MoRh3Zn2 [P4/mmm], (110) surface, 4.0 Å film by optB88-vdW → workfunction 4.49 eV
La$_2$AgCu, slab cut parallel to the (110) plane, thickness of about 8 Å, with substitution of the outermost Ag by Au by DFT (PBEsol) → workfunction 2.97 eV
BaCaPt [P4/nmm], (100) surface, 4.7 Å film by r2SCAN meta-GGA → workfunction 2.25 eV
Sr$_2$Cu(101) [I4/mcm, No. 140], 12.9-Å-thick slab by r2SCAN meta-GGA → workfunction 2.51 eV
WTi$_2$O$_6$(10-10) [P-31m, No. 162], 4.3-Å-thick slab by r2SCAN meta-GGA → workfunction 3.07 eV
NbIr(100) [Pmma, No. 51], 6.8-Å-thick slab by DFT (PBEsol) → workfunction 4.68 eV
AgCuAl(010) [P2$_1$/m, No. 11], 11.0-Å-thick slab by DFT (PBEsol) (remark: doubtful) → workfunction 4.72 eV
ZrCo$_2$Ni$_4$(101) [I4/mmm, No. 139], 7.3-Å-thick slab by r2SCAN meta-GGA → workfunction 4.77 eV
HfZr$_2$MoC$_4$(010) [C2/m, No. 12], 4.8-Å-thick slab by r2SCAN meta-GGA → workfunction 3.56 eV
Ti5MoCu2 [I4/mmm], (100) surface, 11.1 Å film by DFT (PBEsol) → workfunction 4.28 eV
Fr$_2$BiF$_6$(10-11) [P-3m1, No. 164], 7.6-Å-thick slab by r2SCAN+SOC → workfunction 6.12 eV
BaAgF6 [C2/m], (010) surface, 11.5 Å film by DFT (PBEsol) → workfunction 7.75 eV
CrGe, slab cut parallel to the (10-10) plane, thickness: approx. 12 Å by HISS → workfunction 4.48 eV
Y$_5$PtAu$_4$(110) [P4/mmm, No. 123], 5.0-Å-thick slab by r2SCAN meta-GGA → workfunction 3.28 eV
CaPd$_2$InGa, slab cut parallel to the (100) plane, about 9 Å thick, orientation given in the ordered crystal's axes, with aluminum in place of the outermost gallium by r2SCAN meta-GGA → workfunction 3.90 eV
Pd$_8$Al$_2$Sb(100) [C2/m, No. 12], 6.6-Å-thick slab by optB88-vdW → workfunction 4.61 eV
BaCaSb(100) [P4/nmm, No. 129], 12.3-Å-thick slab by vdW-DF3-opt1 → workfunction 2.90 eV
Pt3Ni [R-3m], (11-20) surface, 5.4 Å film by HSE03 → workfunction 5.15 eV
Pt2Ga2Al [P-3m1], (0001) surface, 10.3 Å film by DFT (PBEsol) → workfunction 4.40 eV
InAuNiSn(010) [C2/m, No. 12], 6.2-Å-thick slab by vdW-DF-cx → workfunction 4.32 eV
Nb2WCN2 [P-6m2], (11-20) surface, 7.3 Å film by r2SCAN meta-GGA → workfunction 4.32 eV
ScHfCo$_2$(110) [P4/mmm, No. 123], 4.4-Å-thick slab by r2SCAN meta-GGA → workfunction 3.82 eV
SrCuGa$_2$Al(100) [I-4m2, No. 119], 8.4-Å-thick slab by r2SCAN+SOC → workfunction 3.75 eV
Zr$_3$Pd$_2$In(110) [P4/mmm, No. 123], 4.4-Å-thick slab by r2SCAN meta-GGA → workfunction 3.78 eV